| compound | space group | system | theory | theoretical energy band gap [eV] |
|---|---|---|---|---|
| monoclinic CdPSe2S | No. 12 | 2D slab, 2 layers | r²SCAN+D3(BJ)-ATM | 1.92 |
| BeMg2ZnS4 | C2 | - | HSE06 hybrid DFT | 4.42 |
| orthorhombic CoAsO4 | No. 74 | - | HSE12 | 4.93 |
| MgZn2P2 | - | (11-20) film, about 8 Å thick (on the ordered crystal's own axes), with Be for the outermost Zn | HISS+SOC | 2.22 |
| tetragonal BaCaZn | No. 123 | (110) slab, 5.5 Å film | r²SCAN+SOC | 0.00 |
| trigonal SnTe2 | No. 164 | (0001) slab, 17.1 Å film | HISS | 0.00 |
| Ag8Cu | - | thin (100)-oriented layer, about 9 Å thick ({731} on the underlying cubic axes) | HSE06 hybrid DFT | 0.00 |
| α-VIr | - | (100) slab, 11.5 Å film | HSE06 hybrid DFT | 0.00 |
| monoclinic ThTi2O6 | No. 12 | - | DFT-LDA | 2.91 |
| monoclinic Hf5Nb3In4 | No. 8 | - | HSE06 hybrid DFT | 0.00 |
| tetragonal Sr3Mg2 | No. 123 | (110) slab, 11.8 Å film | MS-PBEl | 0.00 |
| CaRuGa2 | Pnma | (100) surface, 3.7 Å film | HSE06 hybrid DFT | 0.00 |